First-principles data

* O vacancy holding one H in amorphous In-Nb oxide (In:Nb = 5:1), Fermi level at the conduction-band minimum, relative to ½O₂ and ½H₂: DD-PBE0 (remark: a learned potential made the glass; not checked against measurements; single trapped electrons weren't searched, and may be lower in hybrids) standard deviation of the formation energy over sites, charge state +1 0.22 eV